crystal, symmetry, system, functional, remark, result
bare Cu(111) slab, -, "TiBr4 adsorbed, lateral cell area: 0.88 nm²", r²SCAN+rVV10, -, "adsorption-induced dipole moment per cell, positive if its positive end points away from the surface 0.07 e Å; Φ(with adsorbate) − Φ(without adsorbate) -0.14 eV; zero-point energy correction to the adsorption energy -0.01 eV; harmonic-limit adsorption entropy at 250 °C, 1 bar -173 J/(mol K)"
monoclinic zirconium dioxide, -, "Si substituting for Zr, charge +1, spin 1/2, about C1 symmetry, nucleus: Zr with 7 O at 2.04 to 2.30 Å, 3.51 Å from the atom with the most spin", r²SCAN on HSE06 geometries, -, ⁹¹Zr quadrupole coupling constant CQ -25.3 MHz; Voronoi atomic spin population ρ -0.001 electrons
monoclinic IGZO, P2/m, "defect pair of a vacant In site and N substituting for O, Ga and Zn ordered in rows, charge +4, C1 symmetry, local vibrational mode: the highest of 5", r2SCAN, the structure may be metastable in r2SCAN, mode kinetic energy fraction on the defect N 0.71; squared amplitude of the normalised mass-weighted eigenvector on one O atom at a distance of 1.23 Å from the defect N 0.21; squared amplitude of the normalised mass-weighted eigenvector on one O atom at a distance of 1.24 Å from the defect N 0.08
CH2C(CH)CH* → CH2CCH* + CH* on Ru/Si-terminated RuSi(110) with the CsCl structure, -, -, RPBE//rev-vdW-DF2, not checked against measurements, ΔE of reaction with adsorbates at infinite separation 0.20 eV
hexagonal tungsten carbide, P-6m2, "(10-10) slab, WC-type structure, 17.7 Å slab, relaxed in the 1×1 cell, cut between atomic planes 1.68 Å apart, with C outermost on one side and W on the other, on the side cut with W outermost, for the outermost C atom", r2SCAN, -, out-of-plane displacement Δz from the bulk site (positive outward) 0.97 Å; lateral displacement relative to the bulk-terminated position 1.42 Å; net Bader charge -1.42 e; shortest C-W interatomic distance 2.082 Å
clean W(110) compared with amorphous SiO2 with an OH density of 4.1 nm⁻², -, "initial uptake of trichloro(cyclopentadienyl)hafnium after the inhibitor acetic acid (100 Pa; a layer with a one-molecule gap in each cell wherever it stays), precursor partial pressure 10 Pa", transition-state theory on r²SCAN+rVV10 (no better than guessing on published processes), "this method missed its lab check on sticking probabilities; first steps on ideal surfaces, not a film's selectivity; one patch of a glass that a learned potential made; the limits are for a further step that takes 1 s or no time; the slab has a lower form; this approach missed its lab check on selectivity; uptake on SiO2 may be too low; uptake on W(110) is rough", lower bound on the orders of magnitude by which uptake is faster on W(110) than on SiO2 at 150 °C -32.3; lower bound on the orders of magnitude by which uptake is faster on W(110) than on SiO2 at 250 °C -28.8; upper limit of log10 of the uptake rate on W(110) over that on SiO2 at 150 °C -25.8; upper limit of log10 of the uptake rate on W(110) over that on SiO2 at 250 °C -21.0
bare Ru(0001), -, "reaction MoCl5 → MoCl5* (between the inhibitors) at a full inhibitor layer of ethanol (bound by EtOH → C2H5O* + ½ H2; 5.7 per nm²), 1.57 nm² cell", r²SCAN+rVV10, "not checked against measurements; the inhibitors move aside, over an unknown barrier", "ΔE, separated reactants → adsorbed products -3.09 eV"
an isolated pair of neutral K and Xe atoms, -, "lowest electronic state found, classical scattering by the repulsive part of the potential, K striking Xe at rest, by laboratory energy", scalar-relativistic r²SCAN, not checked against measurements, Sn at 130 eV 245 eV Å²; Sn at 389 eV 418 eV Å²; Sn at 1298 eV 674 eV Å²; Sn at 3893 eV 987 eV Å²
the gas-phase dissociative ionization e⁻ + TeOBr2 → TeBr2⁺ + O + 2 e⁻, -, -, CCSD(T)//ωB97X-D3(BJ), not checked against measurements, reaction threshold energy from thermochemistry at 0 K 12.20 eV
bare Mo(110), -, "reaction MoCl5 → MoCl4* + Cl* at a full inhibitor layer of pentanenitrile (bound by BuCN → C5H8N* + ½ H2; 2.6 per nm²), less one molecule per cell,, 1.54 nm² cell, gas at 10 Pa", transition-state theory on optB88-vdW//r²SCAN+rVV10, "not checked against measurements; the product can fall back, so it assumes a further step that takes 1 s; with estimated vibrations", "log10(r_net / s⁻¹) per site at 250 °C, competing reactions neglected 1.3; log10(r_net / s⁻¹) per site at 400 °C, competing reactions neglected 1.0; log10(r_net / s⁻¹) per site at 550 °C, competing reactions neglected 0.8"
CsCl-type OsAl, -, -, RPBE + Boltzmann transport with electron-phonon scattering, the same calculation in r2SCAN missed its lab check, "resistivity due to electron-phonon scattering at 295 K 7.00 μΩ·cm; carrier mean free path of the electrons at 295 K, as the ρλ product over the electron-phonon resistivity 8.13 nm"
the aqueous reaction H2O2 + H14Si9 (SMILES [SiH2]1[SiH]2[SiH2][SiH]3[SiH2][SiH]1[SiH2][SiH]3[SiH2]2) → H2O + H14OSi9 (SMILES O1[SiH]2[SiH2][SiH]3[SiH2][SiH]1[SiH2][SiH]([SiH2]2)[SiH2]3), -, "undissociated molecules at 1 mol/L in pure water, no explicit solvent", PBE0-D3(BJ)/SMD//B3LYP-D4, checked against only a few measurements, free-energy change ΔG from reactants to products at 25 °C -445.7 kJ mol⁻¹
amorphous In-Zn oxide (In:Zn = 1:3), -, "Zn atom (bonded to 4 O at 1.89 to 2.04 Å) (the lower in coupling of 2 such), defect-free, quenched sample 3", LAK on r²SCAN geometries, such values missed their lab check; a learned potential made the glass, electric quadrupole interaction constant C_Q(⁶⁷Zn) -26.2 MHz
perovskite SrTiO3:Ba (3 Ba_Sr per 4 f.u.), -, "lowest arrangement found, (001) film clamped to the lattice of SrRuO3, space group P4mm", r²SCAN+rVV10, not checked against measurements; for one orientation of the dopants, maximum O displacement from the ideal position 0.05 Å
bare W(110) slab, -, "reaction HfCpCl3 → Hf(C5H5)Cl2* + Cl* (HfCpCl3 = trichloro(cyclopentadienyl)hafnium) at a full inhibitor layer of bis(dimethylamino)dimethylsilane (bound by SiMe2(NMe2)2 → SiC4H12N* + C2H6N*; 1.3 per nm²), in-plane cell area 1.48 nm², pressure of the gas 10 Pa", transition-state theory on rev-vdW-DF2//r²SCAN+rVV10, not checked against measurements; with estimated vibrations, "log10 of the first-order rate constant for reaction of the adsorbed species, in s⁻¹, at 250 °C -0.6"
an isolated pair of neutral Al and Ir atoms, -, lowest electronic state found, scalar-relativistic r²SCAN, -, energy difference ΔE between the second-lowest and lowest electronic configurations found at a separation of 1.4 Å 0.90 eV; energy difference ΔE between the second-lowest and lowest electronic configurations found at a separation of 1.5 Å 0.25 eV; energy difference ΔE between the second-lowest and lowest electronic configurations found at a separation of 1.6 Å 0.25 eV; energy difference ΔE between the second-lowest and lowest electronic configurations found at a separation of 1.8 Å 0.83 eV